{"formula": "ZnMgSiO4", "sg": "C2/m", "case": "-2% strain applied along the [010] axis", "xc": "DFT (PBE)", "remark": "doubtful", "hole effective mass (harmonic mean over directions) [m₀]": 2.990}
{"formula": "Mg5ZnO6", "sg": "C2/m", "case": "+1.5% shear strain between [001] and [010]", "xc": "PBEsol+U", "remark": "doubtful", "hole effective mass (harmonic mean over directions) [m₀]": 1.971}
{"formula": "CaY2S4", "sg": "Fd-3m", "xc": "LAK", "remark": "doubtful", "hole effective mass (harmonic mean over directions) [m₀]": 1.000}
{"formula": "NbBiPb2O6", "sg": "Amm2", "xc": "optB86b-vdW", "hole effective mass (harmonic mean over directions) [m₀]": 0.676}
{"formula": "CsAgF2", "sg": "P4/mmm", "xc": "DFT (PBE)", "remark": "doubtful", "hole effective mass (harmonic mean over directions) [m₀]": 1.880}
{"formula": "LiKH2O2", "sg": "C2", "xc": "PBE+D3(BJ)", "hole effective mass (harmonic mean over directions) [m₀]": 3.039}
{"formula": "YAlN2", "sg": "P3m1", "case": "-2.4% biaxial strain in the (0001) plane, other dimensions held", "xc": "DFT (PBE)", "hole effective mass (harmonic mean over directions) [m₀]": 1.225}
{"formula": "Ga5AlN6", "sg": "Cm", "case": "+2.4% biaxial strain in the (001) plane, other dimensions held", "xc": "DFT (PBE)", "hole effective mass (harmonic mean over directions) [m₀]": 0.407, "energy difference ΔE with respect to the unstrained lattice [meV/atom]": 17.54, "⟨σ∥⟩ (tension positive) [GPa]": 9.577}
{"formula": "Ga2InN3", "sg": "I-4m2", "case": "-2% strain applied along the [001] axis", "xc": "DFT (PBEsol)", "hole effective mass (harmonic mean over directions) [m₀]": 0.224, "energy difference ΔE with respect to the unstrained lattice [meV/atom]": 2.109, "axial stress under uniaxial loading (tensile positive) [GPa]": -2.522}
{"formula": "c-ZrO2", "xc": "DFT (PBE)", "hole effective mass (harmonic mean over directions) [m₀]": 0.712}
{"formula": "SnSi4C5", "sg": "I-4m2", "case": "(100)-plane biaxial strain: +3%, cell clamped out of plane", "xc": "DFT (LDA)", "remark": "doubtful", "hole effective mass (harmonic mean over directions) [m₀]": 0.539}
{"formula": "GaIn3N4", "sg": "C2/m", "case": "+1.6% isotropic strain within the (001) plane", "xc": "GLLB-SC", "hole effective mass (harmonic mean over directions) [m₀]": 0.588}
{"formula": "Y4HfZrO10", "sg": "Amm2", "case": "+1.5% biaxial strain in the (100) plane", "xc": "DFT (PBE)", "hole effective mass (harmonic mean over directions) [m₀]": 1.720, "energy difference ΔE with respect to the unstrained lattice [meV/atom]": 5.849, "⟨σ∥⟩ (tension positive) [GPa]": 4.089}
{"formula": "Al2GaInN4", "sg": "Pm", "case": "+2.25% isotropic strain within the (010) plane", "xc": "DFT (PBEsol)", "hole effective mass (harmonic mean over directions) [m₀]": 0.473, "energy difference ΔE with respect to the unstrained lattice [meV/atom]": 13.16, "⟨σ∥⟩ (tension positive) [GPa]": 7.907}
{"formula": "ZnMg3S4", "sg": "C2/m", "case": "+1.2% isotropic strain within the (010) plane", "xc": "DFT (r2SCAN)", "hole effective mass (harmonic mean over directions) [m₀]": 0.706, "energy difference ΔE with respect to the unstrained lattice [meV/atom]": 2.628, "⟨σ∥⟩ (tension positive) [GPa]": 2.072}
{"formula": "Cu2InGaO4", "sg": "C2/m", "case": "-1% uniaxial strain along [001]", "xc": "DFT (r2SCAN)", "remark": "doubtful", "hole effective mass (harmonic mean over directions) [m₀]": 2.546}
{"formula": "AlGa3N4", "sg": "Pm", "case": "-0.75% isotropic strain within the (001) plane", "xc": "DFT (PBE)", "hole effective mass (harmonic mean over directions) [m₀]": 0.538, "energy difference ΔE with respect to the unstrained lattice [meV/atom]": 1.595, "⟨σ∥⟩ (tension positive) [GPa]": -2.853}
{"formula": "ZnMgSSe", "sg": "P3m1", "xc": "rev-vdW-DF2", "hole effective mass (harmonic mean over directions) [m₀]": 0.388}
{"formula": "VNb2TaO10", "sg": "Pm", "case": "at p = 6 GPa", "xc": "DFT (LDA)", "hole effective mass (harmonic mean over directions) [m₀]": 2.192}
{"formula": "In2GaAlO6", "sg": "Cm", "xc": "DFT (PBE)", "remark": "doubtful", "hole effective mass (harmonic mean over directions) [m₀]": 0.813}
{"formula": "Al2Ga2SiO8", "sg": "C2/m", "case": "+1.6% uniaxial strain along [100]", "xc": "DFT (PBEsol)", "remark": "doubtful", "hole effective mass (harmonic mean over directions) [m₀]": 3.040}
{"formula": "Ca2BiNbO6", "sg": "Amm2", "case": "on the lattice of Sr2BiNbO6", "xc": "DFT (r2SCAN)", "remark": "doubtful", "hole effective mass (harmonic mean over directions) [m₀]": 2.274}
{"formula": "PtTi2Ba4O10", "sg": "Cmce", "xc": "DFT (PBEsol)", "remark": "doubtful", "hole effective mass (harmonic mean over directions) [m₀]": 2.306}
{"formula": "PtSnS2Se2", "case": "atomically thin sheet, uniaxial ΔL/L0 = +2% along the in-plane direction orthogonal to a shortest lattice vector", "xc": "DFT (r2SCAN)", "hole effective mass (harmonic mean over directions) [m₀]": 0.419, "energy difference ΔE with respect to the unstrained lattice [meV/atom]": 3.697, "σ2D (uniaxial, tensile positive) [N/m]": 1.552}